DFT results

CaO; r2SCAN+rVV10, without spin-orbit coupling, averaged at 300 K, over all directions; average effective mass of holes: 1.39 m0
tetragonal AgZn2InTe4 (I-42m); r2SCAN+rVV10, without spin-orbit coupling, averaged at 300 K, over all directions; average effective mass of holes: 0.48 m0
tetragonal BiGa2S4 (P4/nnc); r2SCAN+rVV10, without spin-orbit coupling, averaged at 300 K, over all directions; average effective mass of holes: 2.26 m0
aluminate sodalite Cd4Al6O12Te; r2SCAN+rVV10, averaged at 300 K; average effective mass of holes: 11.28 m0
SrCeN2 (R-3m); r2SCAN+rVV10, without spin-orbit coupling, averaged at 300 K, over all directions; average effective mass of holes: 1.06 m0
monoclinic Sn2P2Se6 (P21/c); r2SCAN+rVV10, without spin-orbit coupling, averaged at 300 K, over all directions; average effective mass of holes: 0.81 m0
cubic CaY2O4 (Fd-3m); r2SCAN+rVV10, averaged at 300 K; average effective mass of holes: 1.98 m0
tetragonal Ca3Al2O6 (I4/mmm); r2SCAN, averaged at 300 K, over all directions; average effective mass of holes: 1.07 m0